Simulation summary

With r²SCAN, we obtain for Ta3CrS6 (P6_322, hexagonal) a logarithmic derivative of the magnetic moment with respect to volume of 1.20 and a bulk modulus of 87.7 GPa.
Calculations on Ag3Br5 (P-1, triclinic) with HSE06 yield a calculated minimum direct band gap of 1.69 eV and a calculated electronic band gap Eg with SOC included of 1.52 eV.